With r2SCAN+D3(BJ), we obtain for ZnSi [P21/m] an electronic density of states near the Fermi level (within about 0.2 eV) of 0.187 states/eV per atom.
Calculations on LaScTa2O8 [C2, #5] (-3% (100) biaxial strain, out-of-plane dimension fixed) with PBEsol yield an ε(0) of 24.2.